β-indium(II) selenide in P6_3/mmc, Co incorporated on the Se sublattice (Co_Se), x_Co = 6.25% by rev-vdW-DF2 (remark: doubtful) → net spin magnetic moment per cell 1.002 Bohr magnetons, largest atomic spin magnetic moment 1.261 Bohr magnetons
trigonal MgZnS2 in P3m1, (11-20) surface, 9.7 Å thick by mBEEF → CBM depth below vacuum 3.1 eV